Calculated properties

formula & system & method & remark & shortest bond from adsorbate Zn to surface Ti [Å] & shortest bond from adsorbate C to surface Ti [Å] & shortest bond from adsorbate Zn to surface Si [Å] & shortest bond from adsorbate H to surface Ti [Å] & largest change in Zn-C bond length on adsorption [Å] & largest change in C-H bond length on adsorption [Å] \\
\hline
ZnMe2 adsorbed on bare C54-TiSi2(001) & 0.64 intact molecules per nm² & r2SCAN+rVV10 & the thin slab distorts; the surface is metastable, as it has a lower form & 2.77 & 2.55 & 2.43 & 2.14 & 0.117 & 0.021 \\